DFT results

amorphous phase of Al2O3, reaction Al-O + H2S → Al-SH + H-O of one molecule with one Al-O bond, scission of a representative 1.75 Å bond, with 4 O around the attacked aluminum and 3 Al around the leaving oxygen, whose other bonds lie 123° and 132° from it | PBE0-D3(BJ) on r2SCAN+rVV10 geometries (remark: the same calculation in r2SCAN+rVV10 missed its lab check on reaction energies; a learned potential made the glass; other bonds change too; the search is unsure in glasses with a metal; the attacked bond doesn't fully break) | ΔrE relative to the infinitely separated molecule and glass, negative if exoergic 2.76 eV
the reaction ring-C6* → chain-C6* on Al/Co-terminated CoAl(110), chain-C6: a chain of bare carbon atoms, ring-C6: a ring of bare carbon atoms | r2SCAN+rVV10//rev-vdW-DF2 (remark: not checked against measurements; the slab's lower magnetic state isn't used) | reaction energy E_rxn, non-interacting separate adsorbates -1.48 eV
bond scission of adsorbed Al(CH3)2ClF that gives Al(CH3)ClF* and CH3* on the Al-terminated (110) surface of Al3Ta | RPBE//rev-vdW-DF2 (remark: this method puts whole depositions too far uphill) | reaction energy E_rxn, non-interacting separate adsorbates -0.06 eV
amorphous SiO2 with 4.1 OH per nm², reaction O-H* + (O)2Sn(NMe2)2* → (O)3Sn(NMe2)* + HNMe2 (later ligand exchange; following O-H* + Sn(NMe2)4 → O-Sn(NMe2)3* + HNMe2 and then O-H* + O-Sn(NMe2)3* → (O)2Sn(NMe2)2* + HNMe2; the grafted Sn is bonded to two O of the surface), 1.45 nm² cell | ωB97M-V//r2SCAN+rVV10 (remark: not checked against measurements; may be largely strain; one patch of a glass that a learned potential made) | net reaction energy to the desorbed, separated products 0.50 eV | reaction energy with products still adsorbed -0.94 eV | desorption energy of the volatile product 1.45 eV
the reaction Al(CH3)3* + NiCl2* → Al(CH3)3Cl* + NiCl* on Al/Ni-terminated NiAl(110) | r2SCAN+rVV10//rev-vdW-DF2 (remark: this method puts whole depositions too far uphill) | reaction energy E_rxn, non-interacting separate adsorbates 0.51 eV
*BHF → *BF + *H over Ir(211) | optB88-vdW//rev-vdW-DF2 (remark: not checked against measurements) | reaction energy E_rxn, non-interacting separate adsorbates -1.40 eV
dissociation of adsorbed H2 into 2 adsorbed H atoms on Rh(111) at a H precoverage of 13.9 nm⁻², periodic surface cell of 1.01 square nanometres | rev-vdW-DF2 (remark: not checked against measurements) | reaction energy E_rxn, non-interacting separate adsorbates -0.75 eV
clean ruthenium (0001) surface, reaction aniline → C6H6N* + H* (by C-H scission), 1.01 nm² periodic slab model | optB88-vdW//r2SCAN+rVV10 (remark: not checked against measurements) | E(adsorbed products) − E(separated reactants) -2.32 eV
*CH2CHCHCH → *CHCHCHCH + *H over Mo(110) | optB88-vdW//rev-vdW-DF2 (remark: not checked against measurements) | reaction energy E_rxn, non-interacting separate adsorbates -0.59 eV
surface reaction SiClI2_ads → SiI2_ads + Cl_ads on C54-type TiSi2(131) terminated by both Si and Ti atoms (axis convention a < b < c) | optB88-vdW//rev-vdW-DF2 (remark: not checked against measurements) | reaction energy E_rxn, non-interacting separate adsorbates -0.44 eV
amorphous Si3N4 film surface with NH2 and NH site densities of 4.3 and 4.3 nm⁻², respectively, reaction N-H* + Ru(EtCp)2 → N-Ru(EtCp)* + EtCpH (Ru(EtCp)2 = bis(ethylcyclopentadienyl)ruthenium) at a full inhibitor layer of dichlorodimethylsilane (bound by SiMe2Cl2 + H* → SiC2H6Cl* + HCl; 2.6 per nm²), 1.16 nm² periodic slab model | r2SCAN+rVV10 (remark: not checked against measurements; its edge-sharing tetrahedra may be unusually reactive; one patch of a glass that a learned potential made; the slab has a lower form) | E(adsorbed products) − E(separated reactants) 3.06 eV
reaction Ta(N(CH3)2)4(NH3)* → Ta(N(CH3)2)4* + NH3* on N-terminated ε-TaN(10-11) | r2SCAN+rVV10//rev-vdW-DF2 (remark: this method puts whole depositions too far uphill) | reaction energy E_rxn, non-interacting separate adsorbates -1.79 eV
elementary step *Al(CH3CH(CH2)CH3)2I → *Al(CH3CH(CH2)CH3)I + *CH3CH(CH2)CH3 over the Al-terminated Al3Ti (110) facet | optB88-vdW//rev-vdW-DF2 (remark: this method puts whole depositions too far uphill) | reaction energy E_rxn, non-interacting separate adsorbates -0.30 eV
elementary step SiCl3N(C(CH3)(NCH3))(CH3)* → SiCl3* + Me-amd* on the silicon-terminated (111) surface of NiSi2, Me-amd: N,N'-dimethylacetamidinate | optB88-vdW//rev-vdW-DF2 (remark: not checked against measurements; a lower, chelated state may have been missed) | reaction energy E_rxn, non-interacting separate adsorbates -1.16 eV
elementary step SiH3N(CH3)2* → SiH2N(CH3)2* + H* on the Ru/Si-terminated (110) surface of RuSi in the CsCl structure type | rev-vdW-DF2 (remark: not checked against measurements) | reaction energy E_rxn, non-interacting separate adsorbates -0.07 eV
decomposition of adsorbed Mo(NH3)(CO)3 to adsorbed Mo(NH3)(CO)2 and CO over the Mo/N-terminated (001) surface of β-Mo2N | optB88-vdW//rev-vdW-DF2 (remark: this method puts whole depositions too far uphill; the surface itself rearranges) | reaction energy E_rxn, non-interacting separate adsorbates -0.50 eV
decomposition of CH3CH2CH* into CH3CH2C* and H* over Ni/Si-terminated NiSi(010) (lattice constants ordered b < a < c) | optB88-vdW//rev-vdW-DF2 (remark: not checked against measurements) | reaction energy E_rxn, non-interacting separate adsorbates 0.24 eV
reaction SiCl2CH3* → SiClCH3* + Cl* on Si-terminated ZrSi2(021) (axes c < a < b) | rev-vdW-DF2 (remark: not checked against measurements) | reaction energy E_rxn, non-interacting separate adsorbates -0.56 eV
*CH4 → *CH3 + *H over Cu(111) | RPBE//rev-vdW-DF2 (remark: not checked against measurements) | reaction energy E_rxn, non-interacting separate adsorbates 1.15 eV
NbBr5(a) + H(a) → NbBr4(a) + HBr(a) on NbSi2(10-12) (Si-terminated) | r2SCAN+rVV10//rev-vdW-DF2 (remark: this method puts whole depositions too far uphill) | reaction energy E_rxn, non-interacting separate adsorbates 0.86 eV
amorphous phase of Si2N2O, reaction Si-O + H2 → Si-H + H-O of one molecule with one Si-O bond, attack at the Si of one SiO1N3 unit, 1.64 Å bond taken as typical, leaving O shared by 2 Si with a bridging angle of 157° | PBE0-D3(BJ) on r2SCAN+rVV10 geometries (remark: the same calculation in r2SCAN+rVV10 missed its lab check on reaction energies; a learned potential made the glass) | ΔrE relative to the infinitely separated molecule and glass, negative if exoergic 1.63 eV
unpassivated TaC(100) surface, etch step HCl(g) → Cl (on 1 Ta) + H (on 1 C) (HCl breaking its H-Cl bond), in-plane supercell area: 1.29 nm2 | r2SCAN+rVV10 (remark: not checked against measurements) | energy of reaction, separated reactants to product -1.42 eV
CHNH_ads → CNH_ads + H_ads on silicon-terminated tetragonal MoSi2(112) | r2SCAN+rVV10//rev-vdW-DF2 (remark: not checked against measurements) | reaction energy E_rxn, non-interacting separate adsorbates -0.14 eV
reaction H2* → 2 H* on Si-terminated TiSi(210) (axes b < c < a) | rev-vdW-DF2 (remark: not checked against measurements) | reaction energy E_rxn, non-interacting separate adsorbates -0.11 eV